compound; symmetry; case; theory; remark; result
Cu2MnGaSe4; I-42m; Zn substituting for Ga, 1 in 4; HSE03; -; "net spin moment of the cell 15 μB; largest spin moment on one atom 4.265 μB"
NbVCu2Ge4; P4mm; Mo substituting for V, 1 in 4; r2SCAN+rVV10+SOC; doubtful: it includes the strain energy of another functional's geometry; substitution energy 0.39 eV
Ca1 O4 Ti2; Cmcm; P-for-Ti substitution (P_Ti), x_P = 12.5%; r2SCAN+rVV10; -; density of states within about 0.4 eV of the Fermi level 0.351 states/eV per atom
Ir1 O6 Po1 Rb1; P312; -; PBEsol; -; lowest optical phonon at the zone centre (negative if imaginary) 67.78 cm⁻¹
(010) ordered Ga0.4Al0.6P0.8As0.2 surface; Imm2; 7.8 Å thick film; HSE06; -; ionization potential 5.99 eV
SrZnO2; Pna21; (010) surface, 10.8 Å film; PBEsol; -; electron affinity 2.07 eV
Ir4 Sn3 Sr2 Zn1; P-4m2; neutral Sn vacancy (V_Sn) (4-fold site), relative to the pure elements, supercell of 30 atoms; HSE06; doubtful: it includes the strain energy of another functional's geometry; defect formation energy 3.19 eV
potassium hexachlorotechnetate (K2TcCl6); -; (111) film, ~11 Å thick, outermost K replaced by Rb; LDA; -; density of states within about 0.2 eV of the Fermi level 1.277 states/eV per atom
PtSn2; P21/c; (010) surface, 6.6 Å film; HISS; -; density of states within about 0.2 eV of the Fermi level 0.410 states/eV per atom
In8PAs3Sb4; Cm; Ge substituting for Sb (site 2 of 4), 1 in 12; MS0; doubtful: it includes the strain energy of another functional's geometry; substitution energy 0.68 eV
CuC2N3; Cmcm; Sn substituting for Cu, 1 in 6; rVV10; doubtful; "net spin moment of the cell 0.125 μB; largest spin moment on one atom 0.017 μB"
Al4 Pt11 Sn1; Pm; large pair separation; r2SCAN+SOC; -; density of states within about 0.4 eV of the Fermi level 0.240 states/eV per atom
Mo1 Ta2; P4/nmm; W-for-Mo substitution (W_Mo), 1 of 8 replaced; PBEsol; -; substitution energy 0.09 eV
Be3 Se1 Te5 Zn3; P3m1; I-for-Te substitution (I_Te) (site 5 of 5), 1 of 15 replaced; HSE06; doubtful; "net spin moment of the cell 0.500 μB; largest spin moment on one atom 0.031 μB"
H6 Ir1 La1; R-3m; Ce-for-La substitution (Ce_La), 1 of 4 replaced; PBEsol; doubtful; "net spin moment of the cell 1 μB; largest spin moment on one atom 0.935 μB"
Cu4 Si4 Y3; C2/m; Zn-for-Cu substitution (Zn_Cu), 1 of 12 replaced; PBEsol; -; density of states within about 0.4 eV of the Fermi level 0.218 states/eV per atom
Mo2 S8 W1 Zr1; P3m1; -; rVV10; -; density of states within about 0.4 eV of the Fermi level 0.153 states/eV per atom
HfTiS2Se2; P2/m; -; r2SCAN+D3(BJ); -; volume 22.2 Å³ per atom
(101) Al4 La1 Sc5 surface; P4/mmm; 13.2 Å thick film; r2SCAN+SOC; -; density of states within about 0.2 eV of the Fermi level 0.817 states/eV per atom
AgSnZnMnSe4; C2; -; PBEsol; -; "lattice constant a 8.264 Å; lattice constant b 11.98 Å; lattice constant c 5.844 Å; density 5.378 g/cm³; mean distance to the nearest neighbour 2.507 Å; mean distance from Ag to its 4 nearest neighbours 2.600 Å"
Ca1 Ir2 Nb1 Zn1; F222; -; PBEsol+DMFT; -; "largest lasting moment of a d shell in the paramagnet 0.096 μB; largest instantaneous moment of a d shell 1.735 μB; mass enhancement of the quasiparticles 1.049"
MnCoNiSe3; -; sheet; PBEsol; doubtful; work function 4.70 eV
magnesium hexafluorostannate (MgSnF6); R-3; (11-20) face, 8.0 Å thick film; HSE06; -; calculated smallest direct gap 7.152 eV
SnSi2Ge3; Cmc21; (110) surface, 7.9 Å film, hydrogen-capped; LDA; -; calculated smallest direct gap 1.578 eV